We ran HISS+SOC on the Pb$_2$S$_3$SeSn$_2$ (110) surface in P4mm (thickness t = 14.7 Å) and found that its calculated band gap is 0.77 eV.

When a (100)-oriented surface of silver thallium iodide (AgTlI$_2$) in I4/mcm (thickness t = 8.2 Å) is calculated with HSE06, the calculated band gap is 2.53 eV.